| compound | symmetry | functional | E<sub>vac</sub> − E<sub>F</sub> [eV] |
|---|---|---|---|
| CaPtBe (110) | I4<sub>1</sub>md | r2SCAN+rVV10 | 3.43 |